compound, space group, case, method, remark, result
an O vacancy with added NH near the interface of amorphous HfO2 on amorphous In2O3, -, 2.4 Å into the amorphous In2O3 from interface 1, r²SCAN, one site in one model; a lower structure may be missing; the passivant doesn't stay bonded at the defect; includes a wider rearrangement of the stack; not checked against measurements, "binding energy with respect to a gas-phase NH radical (positive when bound) for EF at the valence band edge of amorphous In₂O₃ 3.14 eV; BE vs. free NH radical (mid-gap EF in a-In₂O₃, positive = bound) 2.01 eV"
Mg₂Cu₃Si, P6₃/mmc, r2SCAN-relaxed structure, r²SCAN, -, ballistic conductance per unit area across the (0001) plane 0.656 ×10¹⁵ S/m²; ballistic conductance per unit area across the (101̄0) plane 0.397 ×10¹⁵ S/m²; ballistic conductance per unit area across the (112̄0) plane 0.414 ×10¹⁵ S/m²; ballistic conductance per unit area across the (101̄1) plane 0.484 ×10¹⁵ S/m²
"amorphous multicomponent oxide with In, Ga and Zn cations in a mole ratio of 4:2:3", -, "O atom (bonded to 2 In and 1 Ga; 3.42 Å from the defect) at interstitial H (charge -1; as a hydroxyl; nearest metals Ga at 2.4 Å, Zn at 2.5 Å, Ga at 2.8 Å, Ga at 2.9 Å and In at 3.0 Å)", r²SCAN, "not checked against measurements; a learned potential made the glass; it may ionize in a larger cell; metals trap two of the electrons, and in HSE06 such forms are almost never as stable as charge +1; includes a lasting rearrangement of the glass; without the cell's charged background, about 0.2 eV higher per unit of positive charge; with the core hole its sign may differ", "initial-state O 1s core-level binding energy shift relative to the O average in the defect-free film 0.13 eV; initial-state contribution to the O 1s binding energy shift, referenced to the same atom with no defect present -0.02 eV"
ferroelectric LiNbO3, R3c, Ru on Li's site, DD-RSH-CAM, -, ZPL (h⁺ capture at q = +2) 3.25 eV; E_rel (h⁺ capture at q = +2) 1.09 eV; average phonon energy for hole capture in charge state +2 75 meV; lower bound on the HR factor for hole capture at charge +2 14.5; crossing-point barrier for nonradiative multiphonon hole capture by the center in charge state +2 1.07 eV; peak photon energy emitted if hole capture by the +2 charge state is radiative 2.16 eV
Mo(NMe2)4 adsorbed on α-cristobalite SiO2(101) with 2.4 OSiMe3 and 2.4 OH per nm², -, associative (non-dissociative) adsorption at 0.61 nm⁻², rev-vdW-DF2//r²SCAN+rVV10, not checked against measurements; one of several forms of this termination, Ead (negative values indicate attraction to the surface) -0.55 eV
amorphous In-Ga oxide (In:Ga = 3:1), -, "16 O atoms (those within 4 Å of the defect) at an O vacancy holding one H (charge -1; as H on metal; the missing O was bonded to 4 In; nearest metals Ga at 1.6 Å, In at 2.2 Å, In at 2.3 Å, In at 2.6 Å and In at 3.7 Å)", r²SCAN, "not checked against measurements; a learned potential made the glass; it may ionize in a larger cell; metals trap two of the electrons, and in HSE06 such forms are almost never as stable as charge +1; without the cell's charged background, about 0.2 eV higher per unit of positive charge", average initial-state O 1s BE shift vs. the same atoms in the defect-free cell -0.01 eV
dissociation of adsorbed AlH(CH₃)F into AlH(CH₃)* and F* on Al-terminated Al₃Ta(110), -, -, harmonic transition-state theory on r²SCAN+rVV10//rev-vdW-DF2, the same calculation in rev-vdW-DF2 missed its lab check on barriers, base-10 logarithm of the forward reaction rate constant in s⁻¹ at 200 °C 5.8; base-10 logarithm of the forward reaction rate constant in s⁻¹ at 300 °C 7.2; base-10 logarithm of the forward reaction rate constant in s⁻¹ at 400 °C 8.1; log10 of the backward rate constant in site⁻¹ s⁻¹ at 300 °C and unit coverages 13.0; log10 of the reaction probability per gas-surface collision at 300 °C 0.0
Ta on Zr's site beside an adatom of H in free-standing monolayer 1T-ZrS2, -, -, rev-vdW-DF2, not checked against measurements, "formation energy when neutral (from bcc Ta, H2 gas and hcp Zr) 2.68 eV"